First-principles data

PBEsol+D3 predicts that triclinic ordered Si₀.₃₇₅Ge₀.₆₂₅O₂ (P1) (at a pressure of 6 GPa) has a reciprocal of the direction-averaged inverse hole effective mass of 3.572 mₑ.
TM predicts that orthorhombic Cr₂OSBr₂ (Pmmn) has a reciprocal of the direction-averaged inverse hole effective mass of 0.908 mₑ and a largest on-site spin moment of 2.982 μ_B.
TPSS gives tetragonal ordered Ga₀.₆Al₀.₄As (I-4m2) (ε = +3% along [100], all other strain components zero) a reciprocal of the direction-averaged inverse hole effective mass of 0.145 mₑ, a total energy per atom referenced to zero strain of 7.799 meV per atom and a uniaxial stress (tension positive) of 3.579 GPa.
r²SCAN predicts that BiCl5 (P63/mmc) (remark: doubtful) has a reciprocal of the direction-averaged inverse hole effective mass of 4.401 mₑ.